Simulation summary

| crystal | system | theory | remark | E_a of the reverse step, with the products adsorbed apart as the reference [eV] |
|---|---|---|---|---|
| reaction Al(C2H5)* → Al* + C2H5* on Al-terminated Al3Ti(110) precovered with 10.7 C per nm² | cell cross-section 1.4 nm^2 | rev-vdW-DF2 | this method missed its lab check on clean surfaces' barriers; the surface itself rearranges; the layer rearranges into a lower form than its reference; the layer has a lower arrangement that the search missed; may include a further rebuilding of the surface | 0.91 |
| the reaction N2H4* → 2 NH2* on Mo(321) precovered with 2.4 (Cp) per nm² | 1.67 nm² cell | RPBE//rev-vdW-DF2 | the layer rearranges into a lower form than its reference; the layer has a lower arrangement that the search missed | 3.68 |